First-principles data

## Ni
r2SCAN meta-GGA results
L*: 87
a* coordinate in CIELAB color space: -2
CIE b*: -2
CIELAB chroma C*: 3

## La3Pd4Zn4 (space group Immm, no. 71)
r2SCAN meta-GGA results
L*: 78
a* coordinate in CIELAB color space: 2
CIE b*: 8
CIELAB chroma C*: 9